First-principles data

Hf4Ni2AsP (P-1)
functional: r²SCAN+rVV10
remark: doubtful: it includes the strain energy of another functional's geometry
energy relative to the composition-weighted average of Hf$_2$NiP and Hf$_2$NiAs in their P21/m forms: 3.068 meV per atom

Hf$_8$Ni$_4$As$_3$P (Cm)
functional: r²SCAN+rVV10
remark: doubtful: it includes the strain energy of another functional's geometry
energy relative to the composition-weighted average of Hf$_2$NiP and Hf$_2$NiAs in their P21/m forms: 2.067 meV per atom